Calculated properties

ferroelectric Pca2_1 Hf0.5Zr0.5O2(001) film sandwiched between W(110) electrodes under short-circuit conditions, 8 cation planes thick, ordered alloy, bcc W strained to fit the film, abrupt single-domain model, polarization counted from cubic fluorite, with 1/2 O added and 1/2 H added for each outermost cation at its top interface by PBEsol on r2SCAN+rVV10 geometries (remark: not checked against measurements) → change in mean electron barrier of both interfaces on polarization reversal (P_up − P_down) -0.17 eV
bare TiN(100) surface, C atom (in C2H6Al; bonded to 3 H and Al; one of 2 alike) of the adsorbed product of the step AlMe3 → AlMe2* + Me*, adsorbate coverage of 0.86 per nm² by r2SCAN on r2SCAN+rVV10 geometries (remark: the program warned about the relaxation's electronic state; the product may have lower forms) → Bader charge on C in the ground state -0.78 e, Bader charge on C in the core-hole state, including the charge of the hole -1.39 e, core-hole-induced increase in the adsorbate's Bader electron count (overestimates CT) 0.67, initial-state ΔBE(C 1s) range across like atoms (max − min) 0.08 eV
alpha-quartz SiO2 (P3221), pair made of Zr at the Si position and interstitial O, charge -1, spin 1/2, about C1 symmetry, nucleus: O with 2 Si at 1.59 to 1.62 Å, 2.57 Å from the atom with the most spin by r2SCAN on HSE06 geometries (remark: in a test radical the isotropic part was over 25% off the all-electron value) → isotropic hyperfine interaction with the oxygen-17 nucleus -17.1 MHz, uniaxial hyperfine constant b of the oxygen-17 nucleus (A∥ = a + 2b) -3.63 MHz
Ir adatom at a close-packed Nb(110) step by transition-state theory on PBEsol (remark: the same calculation in r2SCAN+rVV10 missed its lab check on barriers; the adatom is metastable, as it's lower once it enters or rearranges the surface) → hopping rate per path along the step edge, at its foot, at 25 °C 340 s⁻¹, hopping rate per path along the step edge, at its foot, at 100 °C 29000 s⁻¹, hopping rate per path along the step edge, at its foot, at 250 °C 4.8e+06 s⁻¹, hopping rate per path along the step edge, at its foot, at 400 °C 8.2e+07 s⁻¹
InGaZnO4 (amorphous, quench rate = 270 K/ps), In atom (neighbours O at 2.09, 2.11, 2.11, 2.14 and 2.21 Å; nearest metal Ga at 3.12 Å; 4.6 Å from the defect) at an O vacancy holding one H (charge 0; as H on metal; the missing O was bonded to 2 In and 1 Ga; nearest metals Ga at 1.9 Å, In at 2.3 Å, Zn at 2.7 Å, In at 2.7 Å and In at 3.6 Å) by DFT-r2SCAN (remark: a learned potential made the glass; it may ionize in a larger cell; this form is never the stable one in HSE06) → N_s↑ − N_s↓ in the atom's PAW sphere 0.004 electrons, p contribution to the atom's net spin in its projector augmented-wave (PAW) sphere 0.001 electrons, d spin density integrated over the atom's PAW sphere 0.000 electrons
IrF2 adsorbed on Ir(100) by r2SCAN+rVV10//rev-vdW-DF2 (remark: the same calculation in rev-vdW-DF2 missed its lab check; some starts fell apart, so it may be short-lived) → E_f [reference phases: Ir(s), HF(g), H2(g)] 0.41 eV
GaP (F-43m) with Al on 3.12% of the Ga sites (7.7×10²⁰ cm⁻³), periodic array of neutral dopants, at the undoped r2SCAN lattice, no spin-orbit coupling by LAK on r2SCAN geometries (remark: the same calculation in HSE06 missed its lab check) → computed change in E_g with doping (host-like valence edge to host-like conduction edge) 0.006 eV
solid Os2(C5Me5)2H4, crystal of discrete molecules packed in P2/c, 2 f.u. in the primitive cell by rev-vdW-DF2 (remark: this method missed its lab check on differences between like compounds; melting and decomposition are ignored; this method overstates metal-organics' vapor pressures, on average over tenfold; a very soft mode may overstate the entropy and pressure; this functional's sublimation energies depend on the pseudopotentials) → log10 of the vapor pressure in Pa at 25 °C -6.0, log10 of the vapor pressure in Pa at 125 °C 0.0, log10 of the vapor pressure in Pa at 175 °C 2.0, log10 of the vapor pressure in Pa at 225 °C 3.6, sublimation temperature at 1 Torr vapor pressure 451 K
Si(110), with one H on each top Si atom, etch step Cl2(g) → Cl (held as an anion, near the surface but with no covalent bond to it) + Cl (on the site's neighbour Si), with the surface's Si-Si parted, and Si-H formed (the first reaction of Cl2 near the Si-Si chain bond of (*Si)(*SiH)2SiH), 1.25 nm² cell by r2SCAN+rVV10 (remark: its k-points omit Γ, so the gap may be too wide) → E_HOMO − E_vac of the slab before reaction -5.31 eV, E_LUMO − E_vac of the slab before reaction -3.23 eV
wurtzite ZnO with Cd on 25% of the cation sites, (0001) film at 0% biaxial strain, one quasi-random Zn36Cd12O48 cell, uniform polarization reversal through the layered hexagonal structure by HSE06 on r2SCAN+rVV10 geometries (remark: not checked against measurements) → polarization reversal barrier 284.7 meV per formula unit
zinc blende ZnSe (F-43m), Sn at the Zn position, charge 0, atom: Se with 3 Zn at 2.43 Å and 1 Sn at 2.82 Å, 2.8 Å from the defect by r2SCAN ΔSCF (remark: such values missed their lab check, which had only other elements) → Se 3d core-electron binding energy shift (ΔCEBE) relative to the pristine lattice -0.45 eV, Se 3d BE shift due to initial-state effects, relative to the perfect lattice -0.25 eV, screening contribution to the Se 3d binding-energy shift with respect to the pristine crystal -0.20 eV
free-standing (001) slab of monoclinic (P21/c) Hf0.5Zr0.5O2 with 6 cation layers, Hf and Zr in alternate planes, 2×1 cell, bare, doped with 1 Ti for Hf per 53 Å² cell, dopants in the middle layers by PBEsol on r2SCAN+rVV10 geometries (remark: not checked against measurements; its sign can depend on which middle layer the dopants took) → doping-induced change in the vacuum-level step (face with the higher undoped vacuum level minus face with the lower) 0.05 eV